Simulation summary

r2SCAN run on Y-Ag-Au-Al compound YAg2Au4Al (space group R-3m) finished: interband ε2 (0.5 eV) = 52, interband ε2 (0.75 eV) = 55, interband ε2 (1 eV) = 41, interband ε2 (1.25 eV) = 46, interband ε2 (1.5 eV) = 32, interband ε2 (2 eV) = 19
r2SCAN run on Sr-Pt-Ga compound Sr3Pt2Ga9 (space group Immm) finished: interband ε2 (3 eV) = 13, interband ε2 (5 eV) = 6.0
r2SCAN run on Ti-Pd-Pt compound TiPd6Pt (space group P4/mmm) finished: interband ε2 (3 eV) = 16, interband ε2 (5 eV) = 5.1
r2SCAN run on uranium cobalt silicide (UCo2Si2) (space group I4/mmm) finished: interband ε2 (3 eV) = 9.4, interband ε2 (5 eV) = 10